Calculated properties

When CsLaTe2 in R-3m, no. 166 is calculated with optB88-vdW, the hole mass (harmonic mean over directions) is 0.436 m_e, the shear modulus (Hill average) is 15.52 GPa, the Young's modulus (Hill average) is 39.23 GPa, the elastic constant C11 is 48.62 GPa and the elastic constant C12 is 14.48 GPa.

When SrAl2P2 in P63/mmc is calculated with r2SCAN, the hole mass (harmonic mean over directions) is 0.222 m_e.

We ran AK13 on SbGa3Se4S2 in Cm, no. 8 (remark: doubtful) and found that its hole mass (harmonic mean over directions) is 1.393 m_e.

We ran PBEsol on ordered CsK0.5Rb0.5Te in P-4m2, no. 115 (remark: doubtful) and found that its hole mass (harmonic mean over directions) is 1.901 m_e.

When SrCdS2O8 in P-3m1 is calculated with LMBJ (remark: doubtful), the hole mass (harmonic mean over directions) is 2.604 m_e.

We ran r2SCAN on AcAg2BSe3S in P1, no. 1 and found that its hole mass (harmonic mean over directions) is 0.383 m_e and its energy of mixing from AcAg2BS4 and AcAg2BSe4 in the I222 structure is 3.464 meV/atom.

We ran r2SCAN+D3(BJ)-ATM on Na2LiInBr2Cl4 in P1, no. 1 (remark: doubtful) and found that its hole mass (harmonic mean over directions) is 4.213 m_e.

When ordered BeSn0.5Ge0.5PAs in C2, no. 5 is calculated with TPSS, the hole mass (harmonic mean over directions) is 0.206 m_e.

We ran LDA on NaHSe in R-3m (remark: doubtful) and found that its hole mass (harmonic mean over directions) is 0.536 m_e.

When SrSnP2O8 in C2/m is calculated with BLYP+U (remark: doubtful), the hole mass (harmonic mean over directions) is 2.131 m_e.

We ran r2SCAN on BaMoO4 in Cmcm, no. 63 (remark: doubtful) and found that its hole mass (harmonic mean over directions) is 5.845 m_e.

When Li2AgPSe4 in I-42m, no. 121 is calculated with PBEsol, the hole mass (harmonic mean over directions) is 0.962 m_e, the shear modulus (Hill average) is 9.57 GPa, the Young's modulus (Hill average) is 26.38 GPa, the elastic constant C11 is 50.68 GPa, the elastic constant C12 is 37.23 GPa and the elastic constant C13 is 30.38 GPa.

When InGa5P6 in P31m is calculated with LDA, the hole mass (harmonic mean over directions) is 0.211 m_e.

We ran SCAN+rVV10 on In4GaAlN6 in P3m1, no. 156 and found that its hole mass (harmonic mean over directions) is 0.218 m_e.

We ran optB86b-vdW on SrAg2GeS4 in I222 and found that its hole mass (harmonic mean over directions) is 0.391 m_e.

When Ba4Li3AgAs4 in Imm2, no. 44 is calculated with LDA, the hole mass (harmonic mean over directions) is 0.238 m_e.